Computed values

Q: What does r2SCAN molecular dynamics give for the recoil ejection of TiH from the surface of (100) surface of TiN, initially bare, with 8.4 hydrogen atoms added per square nanometer (E_recoil = 8.8 eV applied to TiH as a whole, directed along the outward surface normal, 4 Ti-N and 1 Ti-H surface bonds, Ti 2.78 Å below the topmost atom, 0.71 nm² cell, 0 K, single trajectory)?
A: The rise of the TiH (at 108.99 fs) is 3.52 Å, the rise of the TiH (at 138.99 fs) is 4.01 Å, the rise of the TiH (at 174.99 fs) is 4.50 Å and the rise of the TiH (at 216.99 fs) is 5.01 Å.